First-principles data

- Mg1 O1, B on the Mg site (B_{Mg}), relaxed off-site B configuration, -1 charge state: HSE06 (partly with r2SCAN force constants) + T-matrix (remark: not checked against measurements; the defect's scattering is probably a little low; a weak resonance can come from the cell's size) resonant phonon-scattering frequency 4.7 THz
- NH2 over Ir(111) partly covered by a (2×2) O adlayer of one-quarter monolayer in fcc threefold hollows, 0.98 intact molecules per nm²: rev-vdW-DF2 (remark: not checked against measurements) adsorption energy (negative if bound) -2.82 eV
- Mo(110) (clean surface), reaction Ru(EtCp)2 → C14H17Ru* + H* (by C-H scission; Ru(EtCp)2 = bis(ethylcyclopentadienyl)ruthenium) at a full inhibitor layer of aniline (bound by aniline → C6H6N* + ½ H2; 2.6 per nm²), less one molecule per cell,, lateral cell area: 1.54 nm²: r2SCAN+rVV10 reacting C-H distance at the transition state 1.42 Å, reacting H-Mo distance at the transition state 2.34 Å, reacting C-Mo distance at the transition state 3.37 Å
- 4H-SiC in P63mc, P on Si's site next to interstitial C, 4H polytype, charge -1, on the Si site with 4 C at 1.89 to 1.90 Å: DFT-r2SCAN (remark: such values missed their lab check; the frozen core may make Si's shifts 10 to 20% too large) initial-state Si 2p binding-energy shift from the perfect crystal (one atom 2.3 Å from the defect's centre) -0.57 eV, initial-state Si 2p binding-energy shift from the perfect crystal (one atom 2.7 Å from the defect's centre) -0.58 eV, initial-state Si 2p binding-energy shift from the perfect crystal (one atom 2.8 Å from the defect's centre) -0.65 eV, initial-state Si 2p binding-energy shift from the perfect crystal (one atom 3.1 Å from the defect's centre) -0.68 eV, initial-state Si 2p binding-energy shift from the perfect crystal (mean over 2 atoms 3.2 Å from the defect's centre) -0.51 eV, initial-state Si 2p binding-energy shift from the perfect crystal (mean over 2 atoms 3.6 Å from the defect's centre) -0.31 eV
- HNEtMe adsorbed on α-cristobalite SiO2(101) with 4.9 single silanols per nm², 0.61 intact molecules per nm²: HSE06-D3//r2SCAN+rVV10 (remark: the same calculation in r2SCAN+rVV10 missed its lab check; at best metastable, as a reacted form is lower in r2SCAN+rVV10) adsorption energy (negative if bound) -0.96 eV
- a-InGaZnO4 (cooling rate 3 K/ps), O atom (bonded to 1 Ga and 2 Zn; to 1 Ga and 3 Zn without the defect; 2.98 Å from the defect) at interstitial H (charge -1; as H on metal; nearest metals Ga at 1.6 Å, In at 2.1 Å, Zn at 2.6 Å, Zn at 3.2 Å and Zn at 3.3 Å): LAK on r2SCAN geometries (remark: such values missed their lab check; a learned potential made the glass; usually not the lowest form at this charge; includes a lasting rearrangement of the glass) quadrupole coupling C_Q of ¹⁷O 2.93 MHz
- monoclinic (P21/c) HfO2 with Sn on 12.5% of the cation sites, stress-free, one quasi-random Hf28Sn4O64 cell: r2SCAN+rVV10 effective coordination number of Sn 6.5, mean bond length of Sn 2.112 Å, effective coordination number of Hf 6.7, mean bond length of Hf 2.125 Å, effective coordination number of O 3.4, mean bond length of O 2.125 Å
- Si-H scission by HF2⁻ (aq., Si(OSiH3)(SiH3)2-H cluster for native Si oxide), 1 M etchant, 3 more waters treated explicitly, associative channel: ωB97M-V/SMD//B3LYP-D4 (remark: this method missed its lab check; no saddle was found, so a constrained structure stands in for it) Gibbs energy of the first transition state relative to the separated reactants (Si-F forms, 25 °C) 84.0 kJ/mol